Relaxed structures from a DFT study of a free-standing 0.86 nm diameter [001] nanowire of IrSi (Pnma); 26 atoms per repeat

They can include metastable forms, forms that only their symmetry keeps from distorting, and reference structures, such as a clean host or a free molecule. Many lattices were held, and may come from another functional.

A wire (13 Ir and 13 Si atoms), relaxed in PBEsol:
26
Lattice="6.2777 0 0 0 19.3 0 0 -9.65 16.7143" pbc="T F F"
Si 6.02 3.546 5.003
Si 6.02 6.104 5.003
Ir 4.389 2.132 5.786
Ir 4.389 7.518 5.786
Ir 4.16 4.825 5.895
Ir 1.806 3.234 6.059
Ir 1.806 6.416 6.06
Si 0.096 1.766 6.92
Si 0.096 7.884 6.92
Si 0.684 4.825 7.371
Si 3.625 2.967 7.788
Si 3.625 6.683 7.788
Ir 4.865 4.825 8.506
Ir 1.382 2.836 8.724
Ir 1.382 6.814 8.724
Ir 5.088 1.622 9.005
Ir 5.088 8.028 9.005
Si 2.555 4.825 9.506
Si 3.121 1.871 10.194
Si 3.121 7.779 10.194
Si 5.862 3.218 10.425
Si 5.862 6.432 10.426
Ir 4.325 4.825 11.22
Ir 1.81 3.464 11.322
Ir 1.81 6.186 11.322
Si 0.077 4.825 12.335

A wire (13 Ir and 13 Si atoms), relaxed in r2SCAN:
26
Lattice="6.2777 0 0 0 19.3 0 0 -9.65 16.7143" pbc="T F F"
Si 6.001 3.51 5.012
Si 6.001 6.14 5.012
Ir 4.383 2.096 5.8
Ir 4.383 7.554 5.8
Ir 4.179 4.825 5.866
Ir 1.781 3.177 6.051
Ir 1.781 6.473 6.051
Si 0.086 1.722 6.943
Si 0.086 7.928 6.943
Si 0.696 4.825 7.311
Si 3.63 2.965 7.795
Si 3.63 6.685 7.795
Ir 4.872 4.825 8.492
Ir 1.373 2.847 8.725
Ir 1.373 6.803 8.725
Ir 5.071 1.601 9.031
Ir 5.071 8.049 9.031
Si 2.579 4.825 9.518
Si 3.067 1.805 10.146
Si 3.067 7.844 10.146
Si 5.88 3.19 10.44
Si 5.88 6.46 10.44
Ir 4.383 4.825 11.23
Ir 1.844 3.45 11.326
Ir 1.844 6.2 11.326
Si 0.122 4.825 12.331
